DFT results

compound & system & functional & remark & ¹⁴N isotropic hyperfine coupling constant [MHz] & ¹⁴N dipolar HFCC A_dip (A∥ = A_iso + 2A_dip) [MHz] & ¹⁴N quadrupole coupling constant e²qQ/h [MHz] & Voronoi atomic spin population ρ [electrons] \\
\hline
β-silicon nitride & C incorporated on the Si sublattice, charge -1, spin 1/2, about C1 symmetry, nucleus: N with 2 Si at 1.62 to 1.63 Å, 2.43 Å from the atom with the most spin & PBEsol on HSE06 geometries & this charge is never the stable one & 19.6 & 1.94 & 0.72 & 0.048 \\